B20 NiSi, Cr_Si, 1-in-16 replacement
functional: HSEsol
density of states within about 0.4 eV of the Fermi energy: 0.208 states/eV per atom
spin polarisation near the Fermi level: 0.69 %
net μ_spin per cell: 4.619 μB
maximum local spin moment: 3.598 μB

WReS3Se [Cm]
functional: HSE06+D3(BJ)
density of states within about 0.2 eV of the Fermi energy: 0.341 states/eV per atom

TiAgZnIn [P4mm], (110) face, slab thickness = 4.2 Å
functional: r2SCAN+SOC
remark: doubtful: it includes the strain energy of another functional's geometry
E_surf: 1.16 J/m2

CaCo4P2 [P4_2/mnm], Zr_Ca, 1-in-4 replacement
functional: TM
remark: doubtful: it includes the strain energy of another functional's geometry
substitution energy E_sub: -1.30 eV

K4AgCl5 [I4], (100) face, slab thickness = 9.5 Å
functional: r2SCAN meta-GGA
VBM depth below vacuum: 5.31 eV

Y3ScSb3Te [Amm2]
functional: PET-OMat-S (machine-learned potential)
B_0: 59 GPa

tetragonal CeC2 [I4/mmm], (110) face, slab thickness = 15.7 Å
functional: r2SCAN meta-GGA
average nearest-neighbor distance: 1.703 Å
distance between the top and bottom atomic planes of the slab: 13.41 Å
shortest interatomic distance d_min: 1.291 Å

ScNi2 [Fd-3m], Zn_Ni, 3.12% Zn-doped
functional: r2SCAN meta-GGA
density of states within about 0.4 eV of the Fermi energy: 0.745 states/eV per atom

ScHfZr5Ti [Amm2]
functional: r2SCAN meta-GGA
mean atomic volume: 22.6 Å³/atom

Ba2Ni3PdP8 [P-4m2]
functional: r2SCAN meta-GGA
remark: doubtful: the cell and its end members may not have kept one structure
ΔE_mix vs. I4/mmm BaPd2P4 and I4/mmm BaNi2P4: 7.397 meV per atom

MgZnGa2Al2O8 [Imm2], Ga_Al[0], calculated in a cell of 28 atoms
functional: HSE06 hybrid DFT
average displacement of first-nearest-neighbor atoms away from the defect site: 0.057 Å
maximum atomic displacement in the host lattice: 0.071 Å

RaPo3 [P4/mbm], Sb_Po (6-fold site), 1-in-24 replacement
functional: N12
remark: doubtful: it includes the strain energy of another functional's geometry
substitution energy E_sub: 0.81 eV

Fe2NiP [P1], Mo_Fe (next to 7 Fe, 3 Ni and 4 P), 1-in-16 replacement
functional: r2SCAN meta-GGA
lattice parameter along the a axis: 4.443 Å
lattice parameter b: 6.771 Å
unit-cell parameter c: 6.741 Å
average distance from the impurity site to the 14 nearest atoms: 2.661 Å
atomic volume change ΔΩ/Ω_0: 2.028 %

TaVO5 [P4/n], (100) face, slab thickness = 10.2 Å
functional: MS1
remark: doubtful: it includes the strain energy of another functional's geometry
E_surf: 0.81 J/m2

Al2CS [I-42d], (110) face, slab thickness = 7.1 Å
functional: HSE06 hybrid DFT
calculated band gap: 2.34 eV

L12 MnNi3 [Pm-3m], Ga_Ni, 1-in-24 replacement
functional: HSE06 hybrid DFT
density of states within about 0.4 eV of the Fermi energy: 0.229 states/eV per atom
spin polarisation near the Fermi level: -13.90 %
maximum local spin moment: 3.964 μB

Y5Si3 [P63/mcm]
functional: DFT-LDA
density of states within about 0.4 eV of the Fermi energy: 0.682 states/eV per atom

Zr2Ta2Se7S [P-3m1], middle pair
functional: r2SCAN+D3(BJ)
remark: doubtful: the cell, or its vacuum, may be too small for this result
pair binding energy (negative = bound): 0.022 eV

Zn3In2Ge3N8 [Pm], Va_N[0] (site 2 of 8), 32-atom cell, chemical potentials of the pure elements
functional: MACE-MPA-0 (machine-learned potential)
defect formation energy: 2.15 eV

Sr2IrCdIn [Cm]
functional: HSE12s
calculated band gap: 0.00 eV

Ba2CuO3 [Immm], Br_O (next to 2 Cu), 1-in-15 replacement
functional: DFT-LDA
remark: doubtful: it includes the strain energy of another functional's geometry
substitution energy E_sub: 2.89 eV

Sc2Te3 [R-3c], (10-11) face, slab thickness = 8.9 Å
functional: SCAN+rVV10
VBM depth below vacuum: 5.56 eV

MnRuCoSi [F-43m], (110) face, slab thickness = 4.0 Å
functional: DFT (PBEsol)
density of states within about 0.2 eV of the Fermi energy: 1.146 states/eV per atom
spin polarisation near the Fermi level: 31.01 %
maximum local spin moment: 3.141 μB

GeTe [P4/m], (001) face, slab thickness = 9.9 Å
functional: HSE06 hybrid DFT
calculated band gap: 1.23 eV
experimental value: bulk GeTe (amorphous): optical gap 0.7 eV (298 K, Tauc extrapolation, optical absorption)

In5N2AsSb2 [Cm]
functional: HSE06 hybrid DFT
remark: doubtful: it includes the strain energy of another functional's geometry
E_form: 0.07 eV per atom

B5P2AsSb2 [R3m]
functional: DFT (PBEsol)
remark: without LO-TO splitting
highest-frequency Γ mode without LO–TO splitting: 775 cm^-1

IrCu [C2/m], (010) face, slab thickness = 8.0 Å
functional: HSE03
calculated band gap: 0.00 eV

SrCa4Mg [P4/mmm]
functional: r2SCAN+SOC
density of states within about 0.2 eV of the Fermi energy: 1.039 states/eV per atom

Ca3Co2O6 [R-3c], Pt_Co (site 1 of 2), 1-in-8 replacement
functional: DFT-LDA
net μ_spin per cell: 10.99 μB
maximum local spin moment: 2.614 μB

MgZnSSe [P63mc], (10-10) surface, 10.4 Å film
functional: HSE06 hybrid DFT
calculated minimum direct band gap: 2.901 eV

Zr5Ru4Cu [P4/mmm]
functional: BEEF-vdW
density of states within about 0.2 eV of the Fermi energy: 0.500 states/eV per atom

ZrNiBi [F-43m], Pt_Ni, 1-in-8 replacement
functional: r2SCAN meta-GGA
density of states within about 0.4 eV of the Fermi energy: 0.638 states/eV per atom